At the PBEsol level, the (100) MgY4Te5 surface (I4/m) (9.6 Å film) shows a vacuum work function of 3.24 eV.
At the r2SCAN level, the (100) CoNi3Cu2 surface (Pmn21) (4.9 Å film) shows a vacuum work function of 4.36 eV.
According to PBEsol, the (010) surface of MnFe5Al6 (Cmmm) (12.1 Å film) has a vacuum work function of 4.58 eV.
At the N12 level, a (001) slab of SrPd4Bi2 (about 11 Å thick (on the ordered crystal's own axes)) shows a vacuum work function of 3.53 eV.
At the r2SCAN level, the (010) HfWTi2O8 surface (Cmmm) (10.0 Å film) shows a vacuum work function of 4.11 eV.
According to LDA, the (100) surface of MgScZr (I4mm) (8.0 Å film) has a vacuum work function of 2.68 eV.
At the PBEsol level, the (010) Ni3Sb2As2 surface (P21/c) (15.9 Å film) shows a vacuum work function of 4.69 eV.
According to HSE06, the (010) Ta2NbP surface (Cmcm) (14.4 Å film) has a vacuum work function of 4.44 eV.
According to LDA, the (010) surface of TiNi2CuAl2 (Amm2) (4.2 Å film) has a vacuum work function of 4.68 eV.
At the r2SCAN level, the (10-10) Sc3Pt4In surface (R-3m) (5.3 Å film) shows a vacuum work function of 3.70 eV.
At the HSE12 level, a (100) slab of ScPd5Ag2 (about 8 Å thick ({110} on the underlying tetragonal axes), with Cu for the outermost Ag) shows a vacuum work function of 4.55 eV.
According to HSE06, the (001) surface of YFe4Sn6 (I-42m) (14.1 Å film) has a vacuum work function of 4.49 eV.